Computed values

LiInO₂ (I4₁/amd), (001) slab, t_film = 9.5 Å | PBE+D3(BJ) (remark: doubtful: it includes the strain energy of another functional's geometry) | specific surface energy 1.1 J/m²
HfTaC₂ (R3̄m), (112̄0) slab, t_film = 9.7 Å | rev-vdW-DF2 (remark: doubtful: it includes the strain energy of another functional's geometry) | specific surface energy 3.9 J/m²
Si₂N₂O (Cmc2₁), (110) slab, t_film = 18.8 Å | PBE+D4 | theoretical bandgap 3.8 eV
SnS₂, neutral point defect S_Sn in a sheet, supercell of 36 atoms | HSE06 hybrid DFT | theoretical largest E_g near the Fermi energy 2.151 eV | theoretical HOMO-LUMO gap 2.151 eV
InAlP₂ (Pmc2₁) | r2SCAN meta-GGA | theoretical direct band gap 2.049 eV; vs expt.: Al0.5In0.5P (alloy, F-43m): smallest direct gap = 2.61 eV (film, 6e+17 carriers per cm³, p-type cladding layer in laser structure, photoreflectance)
Nb2CN (Imm2), (100) surface, 4.5 Å film | r2SCAN meta-GGA (remark: doubtful: it includes the strain energy of another functional's geometry) | specific surface energy 2.9 J/m²
Sn₂GeZnO₄ (Pm) | mBJ | theoretical bandgap 1.4 eV
HfZr₂TiO₈ (I4̄), neutral point defect V_O (3-fold site), supercell of 24 atoms | TPSS | theoretical largest E_g near the Fermi energy 2.388 eV | theoretical HOMO-LUMO gap 0.540 eV
Hf2ZrTiSi4 (Pm), As substituting for Si (site 1 of 4), 1 in 16 | MACE-MPA-0 (machine-learned potential) | substitutional energy 0.3 eV
YAlInN3 (P3m1), (11-20) surface, 4.8 Å film | GGA-PBEsol (remark: doubtful: the gap is so narrow that the bands may be crossed or inverted) | theoretical direct band gap 0.187 eV
GaAlAs₂ (Pmn2₁), (100) slab, t_film = 12.2 Å | r2SCAN meta-GGA | electron affinity 4.1 eV
Al₄SiO₈ (C2/m) | DFT-LDA | electron band mass 0.40 mₑ
GaAlN2 (R-3m) | PET-OMat-S (machine-learned potential) | volume 9 Å3/atom
KTiSn2O6 (Amm2) | GGA-PBEsol | formation energy per atom -1.9 eV/atom
AgPS3 (C2/m) | PET-OMat-S (machine-learned potential) | formation energy per atom -0.2 eV/atom
Cu (Fm-3m), (311) surface, 10.8 Å film | r2SCAN meta-GGA | DOS within ~0.2 eV of E_F 0.278 states/eV per atom
Na₂CdSnS₄ (I4̄2m), (001) slab, t_film = 9.9 Å | HSE06@PBE | valence band maximum below the vacuum level 6.8 eV
Zr₂IrPdNi₄Si₈ (Pm) | GGA-PBE (remark: doubtful: it includes the strain energy of another functional's geometry) | ΔE_mix vs. Pm ZrPdNi₂Si₄ and Pm ZrIrNi₂Si₄ -10.35 meV/atom
Ga₃AlO₆ (R3), neutral point defect V_Al, supercell of 40 atoms | DFT-LDA | net μ_spin per cell 3 μ_B | largest local spin magnetic moment μ_spin 0.418 μ_B
In₂Sc₃N₅ (Immm) | GGA-PBEsol | crystallographic density D_x 6.137 g/cm^3 | average nearest-neighbor distance 2.246 Å | a-axis length 3.229 Å | unit-cell edge length b 4.553 Å | lattice constant c 16.00 Å | average distance from In to its 6 nearest neighbors 2.305 Å
Li₂CdSiGe₂ (R3m), point defect Zn_Li (site 2 of 2), 1 out of 8 | TPSS | DOS within ~0.4 eV of E_F 0.241 states/eV per atom
YAlO3 (Imma), Ca substituting for Y, 1 in 8 | PET-OMat-S (machine-learned potential) | substitutional energy 2.4 eV
ZnNi₂O₄ (Fd3̄m) | DFT-LDA | magnetization M 0.3 μB/atom
Li₅Mg (P6̄2m), (101̄0) slab, t_film = 18.3 Å | GGA-PBEsol | average nearest-neighbor distance 3.007 Å | z_max − z_min of the slab's atomic positions 17.12 Å | min. internuclear distance 2.959 Å